First-principles data

compound  space group  method  calculated band gap [eV]
lithium tetrafluoroaurate  C2/m, #12  HSE06  4.18